| crystal | symmetry | functional | result |
|---|---|---|---|
| cubic magnesium beryllium sulfide (Mg₁₅BeS₁₆) | I-43m | r2SCANh | formation energy -1.63 eV per atom |
| rhombohedral K3 Sb6 Te4 Ti8 | R-3m | r2SCAN+rVV10 | exfoliation energy 35.6 meV/Å²; exfoliation energy without the dispersion term 29.9 meV/Å² |
| cubic cadmium scandium telluride (CdSc₂Te₄) | Fd-3m | r2SCAN+rVV10 | volume 31.6 Å³ per atom |
| cubic SrVO₃ | - | r2SCAN+rVV10 | bulk modulus 203 GPa |